Computed values

| formula | symmetry | case | theory | remark | result |
|---|---|---|---|---|---|
| Sb2SeS2(01-18) surface | R3m, #160 | - | r2SCAN+rVV10 | - | surface energy σ 0.26 J m-2 |
| Al2La3I4 | P3m1, #156 | - | r²SCAN | - | shear modulus 11 GPa; Young's modulus 27 GPa |
| ZrHfO2S2 | P4mm, #99 | wavelength: 193 | HSE06 with independent particles | - | absorption coefficient α at λ = 193 nm from the HSE06 band structure 132.66 per μm; HSE06 high-frequency dielectric constant in the independent-particle approximation 7.71 |
| NaSiB3 | R-3m, #166 | - | r²SCAN | - | cell volume per atom 11.8 Å3/atom |
| Mo2WSe2S4 | P3m1, #156 | carriers: holes | PBEsol, with the gap widened to HSE06's | - | ε_∞ (scissor-corrected to the HSE06 gap) 12.6; static permittivity ε_s (HSE06-corrected band gap) 12.8 |
| VBaCsO4 | P212121, #19 | - | r²SCAN | - | ΔE_f -2.86 eV per atom |
| CdSiP2 | Pna21, #33 | - | r²SCAN | - | shear modulus 42 GPa; Young's modulus 107 GPa |
| ScNiZn | Cmcm | - | r²SCAN | - | density 6.13 g/cm3; energy above the convex hull of competing phases -15 meV/atom; atomization energy per atom 3.86 eV per atom; electronic density of states at the Fermi level N(E_F) 0.57 per eV per atom |
| Ac2OTe4 | Amm2, #38 | - | vdW-DF3-opt2 | - | density 7.60 g/cm3; energy above the convex hull of competing phases 59 meV/atom; electronic density of states at the Fermi level N(E_F) 0.18 per eV per atom |
| Hg4K3RbSb4Te10Se2 | Pm, #6 | - | r2SCANh | - | calculated direct gap E_g^dir 1.55 eV; density 5.33 g/cm3; energy above the convex hull of competing phases 14 meV/atom |
| Zr9S | Fddd | wavelength: 633, thickness: 10 | r²SCAN | - | b* 1; C* 2; α_sol (flat surface) 38 %; luminous transmittance in daylight (10 nm film) 21 %; width of the energy window where the principal components of Re ε differ in sign 0.00 eV; reflectivity difference ΔR between polarisations at λ = 633 nm 2 points |
| As5Te4 | P-3m1, #164 | - | r2SCAN, from the Fermi surface | - | average plasma frequency (r2SCAN) 6.18 eV |
| Cd2YNaTe2Se2 | P-3m1, #164 | - | r2SCAN+rVV10 | - | density 5.15 g/cm3; energy above the convex hull of competing phases 78 meV/atom; atomization energy per atom 3.50 eV per atom |
| VTaCuO6 | P21/c, #14 | temperature: 300 | r²SCAN | without scattering by spins | largest principal value of the r2SCAN BTE lattice thermal conductivity tensor at 300 K 6.40 W/(m K); isotopically pure average lattice thermal conductivity at 300 K (r2SCAN, BTE) 4.36 W/(m K); phononic thermal conductivity κ_ph parallel to the crystallographic a axis at 300 K from the BTE at the r2SCAN level 6.31 W/(m K); lattice thermal cond. κ_latt ∥ b (T = 300 K, r2SCAN, Boltzmann eq.) 2.96 W/(m K); c-axis lattice thermal conductivity at 300 K from the Boltzmann transport equation with r2SCAN 3.76 W/(m K) |
| LuOSe | C2/m, #12 | element: Se | r2SCAN, harmonic | - | single-axis r.m.s. atomic displacement √⟨u²⟩ of Se at T = 298 K (r2SCAN meta-GGA) 0.081 Å |
| NaAlSi6O(CN2)4N6 | P21 | - | PBE0 | - | electronic contribution to the dielectric constant 2.98; minimum optical phonon frequency at q = 0 18 cm^-1; frequency of the highest optical mode at the Γ point (LO–TO splitting included) 2417 cm^-1 |
| NiSiO3 | R-3, #148 | temperature: 300, mass of: Si, mass: 178.5 | Boltzmann equation in r2SCAN+U, with Si's mass set to 178.5 | without scattering by spins | κ_l,avg (300 K, BTE, r2SCAN+U, mass of one element modified) 19.88 W/(m K); lattice thermal conductivity along the most conductive direction at 300 K from the Boltzmann transport equation (r2SCAN+U, atomic mass of one element changed) 21.67 W/(m K); κ_lat along the lowest-conductivity axis (T = 300 K, BTE, r²SCAN+U, mass of one atomic species changed) 16.32 W/(m K); max/min anisotropy of κ_lat at 300 K from the r2SCAN+U phonon BTE with mass substitution on one element 1.33; average isotopically pure lattice thermal conductivity at 300 K (BTE, r2SCAN+U, atomic mass of one element modified) 20.38 W/(m K); lattice thermal conductivity along the a axis at 300 K from the Boltzmann transport equation using r²SCAN+U, with the mass of one element altered 21.67 W/(m K) |
| Ta5Nb2 | P6/mmm | - | r²SCAN | - | incompressibility 190 GPa |
| In4LiP3Te2 | I-4m2, #119 | temperature: 300 | r2SCAN+rVV10 | - | largest principal value of the r2SCAN BTE lattice thermal conductivity tensor at 300 K 10.10 W/(m K); isotopically pure average lattice thermal conductivity at 300 K (r2SCAN, BTE) 7.83 W/(m K); four-phonon (4ph) share of scattering among the phonons responsible for heat transport at 300 K from the Peierls–Boltzmann equation in r2SCAN 26.4 %; mean free path above which phonons carry half of the heat at 300 K (Boltzmann transport, r²SCAN) 60.7 nm; phononic thermal conductivity κ_ph parallel to the crystallographic a axis at 300 K from the BTE at the r2SCAN level 10.10 W/(m K); lattice thermal cond. κ_latt ∥ b (T = 300 K, r2SCAN, Boltzmann eq.) 10.10 W/(m K) |
| Sc7O2N5 | Immm, #71 | - | r²SCAN | - | incompressibility 207 GPa |
| LiZrPdIn | F-43m | - | HSE06 | - | calculated band-gap energy 0.82 eV |
| ZrBiYPbO6 | P-1, #2 | - | HSE06 | - | calculated band-gap energy 3.25 eV |
| Zn4Sn2SeS3Cl8 | Pm | - | r2SCAN+rVV10 | - | shear modulus 13 GPa; Young's modulus 33 GPa |
| ordered Sn0.5Ge0.5S | Pmn21, #31 | - | DD-RSH-CAM with spin-orbit coupling | - | calculated E_g^dir − E_g (DD-RSH-CAM) 0.49 eV |
| VTi2B3 | Cmcm, #63 | - | r²SCAN | - | shear modulus 208 GPa; Young's modulus 481 GPa |
| ordered Sn0.75Ge0.25O | R3, #146 | - | r2SCAN+rVV10 | - | shear modulus 24 GPa; Young's modulus 59 GPa |
| KSc2GaO5 | P63/mmc | - | HSE06 | - | cell volume per atom 12.2 Å3/atom |
| Cs2Si2Te2Se3(110) surface | P213, #198 | - | r2SCAN+rVV10 | perhaps lowered by a distortion | surface energy σ 0.25 J m-2 |
| ZrTa2S6 | C2/m | - | r2SCAN+rVV10, from the Fermi surface | - | average plasma frequency 3.66 eV |
| InMoTi2Sc2(111) surface | P4/mmm, #123 | - | PBEsol | - | WF 3.95 eV |
| Bi2CaSr6F10 | I4/mmm, #139 | - | r2SCAN, for the best-conducting or the mean polarisation | - | lowest plasmon excitation energy (polarization-averaged or polarized along the best-conducting direction) 2.32 eV |
| GaCa3N | Pm-3m, #221 | spin-orbit: if heavy | r²SCAN | - | electrical resistivity of a square nanowire 8 nm wide at 300 K (r2SCAN, with any SOC correction) 41.6 μΩ cm |